With HISS, we obtain for MnFeSnF6 (C2) a highest spin moment of any atom of 4.473 μ_B.
Calculations on MnSeO4 (Cmcm) with BLYP+U yield a highest spin moment of any atom of 4.637 μ_B. Experiment gives it an ordered moment of 4.76 μB (α, NiSO4 type, for Mn, 5 K, neutron diffraction).